First-principles data

r2SCAN+rVV10 gives C13H7F6N5 (C2/c) an effective mass of holes at 27° to the ab-plane normal of 9.3 m_e, a hole effective mass along the b axis of 21 m_e and a m_h* at 5° from [10−1] of 24 m_e. r2SCAN meta-GGA predicts that Pt2Ir3La8 (P-1) has a plasma frequency of 1.98 eV, a Fermi velocity v_F (rms) of 2.45 ×10⁵ m/s, an electrical resistivity times electron MFP of 33.1 ×10⁻¹⁶ Ω m², a ħω_p,min of 1.87 eV, a largest intraband plasma frequency of 2.03 eV and an electrical resistivity times electron mean free path (ρ·λ) for transport along the best axis of 30.4 ×10⁻¹⁶ Ω m².